DFT results

Q: What does r2SCAN give for Au solute at the Σ9(114)[1-10] STGB in bcc Mo (one segregated atom for every 0.84 nm² of boundary) (remark: not checked against measurements)?
A: The free-surface segregation energy from a substitutional site in bulk Mo (negative if bound) (solute at its most stable site on either fracture surface) is -2.57 eV.